First-principles data

Formula; System; Theory; Remark; C_Q (e²qQ/h) of ¹⁷O [MHz]; Quadrupole asymmetry parameter η
a-InGaZnO4 obtained at a quenching rate of 270 K ps⁻¹; "O atom (bonded to 2 In and 1 Zn; 3.75 Å from the defect) at interstitial H (charge +1; as a hydroxyl; nearest metals Ga at 2.3 Å, Zn at 2.5 Å, Zn at 2.6 Å, Ga at 2.6 Å and Zn at 2.8 Å)"; r²SCAN; "such values missed their lab check; a learned potential made the glass; includes a lasting rearrangement of the glass"; 5.85; 0.38